First-principles data

C10H4N4S4 (P21/c), at 2 GPa | rVV10 (remark: doubtful) | hole mass (harmonic mean over directions) 0.958 m_e